{"formula": "Mo1 O6 W1", "sg": "P2₁", "xc": "WC", "remark": "doubtful", "CBM effective mass [m₀]": 0.54}
{"formula": "Mg4 O8 Si1 Sn1", "sg": "P2/m", "xc": "DFT-PBE", "CBM effective mass [m₀]": 0.35}
{"formula": "4H-SiC", "case": "uniaxial strain ∥ [1-100]: +2.4%, transverse dimensions constant", "xc": "DFT-PBEsol", "remark": "doubtful: the result may have an error that comes from the set-up or the analysis", "CBM effective mass [m₀]": 0.34, "experimental value": "unstrained SiC (4H, P63mc): electron mass = 0.36 m_e (conductivity)"}
{"formula": "Al1 Ga1 P2", "sg": "Cm", "case": "uniaxial strain ε = +1.2% along [010]", "xc": "DFT (r2SCAN)", "CBM effective mass [m₀]": 0.33}
{"formula": "Al1 Au1 Cl4", "sg": "C2/m", "xc": "PBEsol+D3", "CBM effective mass [m₀]": 0.44}
{"formula": "MgPbSe2", "sg": "R3m", "xc": "DFT (r2SCAN)", "CBM effective mass [m₀]": 0.48}
{"formula": "Ag2 Nb1 O6 V1", "sg": "R3", "xc": "DFT-PBE", "remark": "doubtful", "CBM effective mass [m₀]": 1.75}
{"formula": "Ge1 O2 Sn1", "sg": "P4/nmm", "case": "biaxially strained by +1.6% in the (001) plane, cell otherwise fixed", "xc": "LDA (VWN)", "CBM effective mass [m₀]": 0.30}